| formula | symmetry | functional | total magnetic moment per atom [μB per atom] |
|---|---|---|---|
| Pb(IO3)2 | Aea2 | DFT (PBE) | 0.00 |